Calculated properties

r²SCAN+rVV10 run on Tl3Ce2ZrSe6 (space group C2/m, No. 12) finished: volume = 29 Å³ per atom
r2SCAN run on Hf4TiIn3 (space group P4/mmm, No. 123) finished: volume = 21 Å³ per atom
r²SCAN+rVV10 run on RbAgPuS3 (space group P2_1/m, No. 11) finished: volume = 27 Å³ per atom
r2SCAN run on YZrIn2 (space group Pmmm, No. 47) finished: volume = 24 Å³ per atom
r2SCAN run on Ti3NbN (space group Pm-3m) finished: volume = 14 Å³ per atom
r2SCAN run on YbIrSn (space group P-62m, No. 189) finished: volume = 21 Å³ per atom
r2SCAN run on Tl2PaTaO6 (space group Fm-3m, No. 225) finished: volume = 15 Å³ per atom
r2SCAN run on Y2ScCu4Si4 (space group Immm, No. 71) finished: volume = 16 Å³ per atom
r2SCAN run on La12Co6Sb (space group Im-3) finished: volume = 28 Å³ per atom
r²SCAN+U run on RbCe(CO3)2 (space group C2/c, No. 15) finished: volume = 15 Å³ per atom
r²SCAN+U+rVV10 run on WBr2Cl2 (space group C2/m, No. 12) finished: volume = 27 Å³ per atom
r2SCAN run on ordered Ba0.5Sr0.5AmO3 (space group P2_1/m, No. 11) finished: volume = 16 Å³ per atom